## BeZnCd2S4 [P-42m]
r2SCAN results
ε∞ (isotropic average): 5.410
direction-averaged n(0): 2.326
extraordinary minus ordinary refractive index: 0.041

## Br1 Cs1 O6 Ti1 [P312]
LDA results
remark: doubtful
ε∞ (isotropic average): 4.150
direction-averaged n(0): 2.037